Calculations on hcp In [P63/mmc] with LDA yield a DOS near EF (about ±0.2 eV) of 0.443 states/eV per atom, a Fermi-surface average of vF of 14.09 10⁵ m/s and a total energy with respect to the I4/mmm structure of 7.24 meV per atom.

Calculations on TiTa4Co5 [P4/mmm] with HSE06 yield a DOS near EF (about ±0.2 eV) of 0.552 states/eV per atom.

Calculations on the tin germanide SnGe [#12] (-1.6% biaxial strain parallel to (001)) with r2SCAN yield a DOS near EF (about ±0.2 eV) of 0.015 states/eV per atom, a strain energy Es of 5.468 meV per atom and an avg. in-plane stress (+ = tension) of -1.819 GPa.

With PBEsol, we obtain for BaGeF [R-3m] a DOS near EF (about ±0.2 eV) of 0.117 states/eV per atom.